First-principles data

AlN(0001) with a mixed 3:1 NH2:NH3 termination, one group on every top Al atom, full inhibitor layer of butylphosphonic acid (bound by BuPO3H2 → PC4H10O3* + H*), surface cell area 1.00 nm², 4.0 molecules nm⁻²
functional: rev-vdW-DF2//r2SCAN+rVV10
remark: r2SCAN+rVV10 missed its lab check on layers' densities and losses; the polar slab has an unscreened field; this layer may not form
average reaction energy per molecule: -1.53 eV
reaction energy of putting back the most weakly held molecule: -1.93 eV

Sb_Si defect in the topmost plane of the Si-terminated (110) surface of Mo3Si
functional: r2SCAN+rVV10 on rescaled rev-vdW-DF2 geometries
remark: the same calculation in rev-vdW-DF2 missed its lab check on pure metals
formation energy of substitutional Sb at the Si site relative to SbH3(g) − 3/2 H2(g) and Si(s): -1.92 eV
segregation energy E_seg with respect to the same type of site at a depth of 3.2 Å (negative if this site is favoured): -2.41 eV